HSE06 gives ZrTiRu4Ge2 in P4/mmm a calculated band gap of 0.74 eV.
HSE06, on the structure from r2SCAN gives Gd3Au5O12 in C2/c a high-frequency dielectric constant (HSE06) of 5.51.
r2SCAN+rVV10 gives the (10-11) face of TlHg3Cd3SnSb3Se12 in R3 a γ_surf of 0.43 J/m2.
r2SCAN gives Ba8Hf3Zr5O24 in Pm-3m a total magnetic moment per atom of 0.00 μB per atom.
r2SCAN predicts that Ca4IrIn in C2/c has a calculated band gap of 0.00 eV.
r2SCAN predicts that the (110) face of SrAu2Sn2 in P4/nmm has a γ_surf of 0.68 J/m2.
HSE06 gives La2Be2GeO7 in P-421m a total magnetic moment per atom of 0.00 μB per atom.
r2SCAN gives Sc3MgB4N2 in R-3m (spin-orbit: if heavy) a 300 K resistivity of 8-nm-wide square nanowires from r2SCAN, corrected for spin-orbit interaction where applicable of 41.0 uOhm cm.
In the lab, Fe0.8Ni0.2 (alloy) shows a saturation moment per atom of 2.22 μB. OFR2 predicts that Fe4Ni in I4/m has a largest local moment of 2.64 μ_B, a μ0M of 2.31 T, an abs((N_↑ − N_↓)/(N_↑ + N_↓)) at EF of 57 % and an energy change from FM to the most stable non-FM ordering of 93 meV per magnetic atom.
HSE06 gives NaCa3Mg8P7S in P3m1 a calculated band gap of 0.95 eV.
an index that was given by hand gives GeSb2O5 in Cmc2_1 (gap: HSE06, wavelength: 193, period: 100, width: 30, height: 150) (remark: with an index that was given by hand) a wire-grid polarizer extinction ratio at 193 nm of 40.0 dB, a wire grid polarizer transmission (193 nm) of 29 %, a film refractive index at 193 nm of 2.16 and a k_film(193 nm) of 1.09.
HSE06 predicts that ZnAl2SiN4 in Pmn21 has a formation energy per atom of -1.20 eV/atom.
GW (G₀W₀@r2SCAN) predicts that Ba3PCl3 in Pm-3m has a calculated band gap of 2.31 eV.
Boltzmann equation in r2SCAN, with Hf's mass set to 91.2 predicts that La2Hf2O5S2 in I4/mmm (temperature: 300, mass of: Hf, mass: 91.2) has an average lattice thermal conductivity at room temperature (BTE, r2SCAN) with the atomic mass of one element changed of 8.85 W/(m K), a phonon thermal conductivity κph in the highest-κ direction at room temperature, from the Boltzmann equation with r2SCAN and a modified mass for one element of 10.81 W/(m K), a lattice thermal conductivity along the least conductive direction at room temperature (BTE, r2SCAN, one element's atomic mass modified) of 4.94 W/(m K), a ratio of κph along the most conductive direction to that along the least conductive at room temperature with one element assigned a different mass (Boltzmann transport, r²SCAN meta-GGA) of 2.19, a mean phonon thermal conductivity of the isotopically pure crystal at room temperature from the Boltzmann transport equation in r2SCAN, with the mass of one element altered of 8.87 W/(m K) and a mean fractional linewidth ⟨Γ/ω⟩ at room temperature from the phonon BTE (r2SCAN, one element assigned a different mass) of 1.80 %.
r2SCAN gives SrIrO4 in Cm a formation energy per atom of -1.47 eV/atom.
HSE06 gives LaGd4Y3O8Te2F4 in P4mm a volume of 16.6 A^3/atom.